[DFT-r2SCAN] MnScO3 (Cc): energy of the lowest non-altermagnetic order relative to the lowest altermagnetic order = -14.6 meV per magnetic atom
[DFT-r2SCAN] triclinic RuYBO5 (P-1): energy of the lowest non-altermagnetic order relative to the lowest altermagnetic order = -2.6 meV per magnetic atom
[r²SCAN+U] ScVO(PO4) (C2/c): energy of the lowest non-altermagnetic order relative to the lowest altermagnetic order = -15.6 meV per magnetic atom
[r²SCAN+U] α-ferric oxide: energy of the lowest non-altermagnetic order relative to the lowest altermagnetic order = 69.9 meV per magnetic atom
[r²SCAN+U] orthorhombic Cu4GeO6 (C222): energy of the lowest non-altermagnetic order relative to the lowest altermagnetic order = -8.4 meV per magnetic atom
[DFT-r2SCAN] hexagonal GaPdMn (P63/mmc): energy of the lowest non-altermagnetic order relative to the lowest altermagnetic order = -75.7 meV per magnetic atom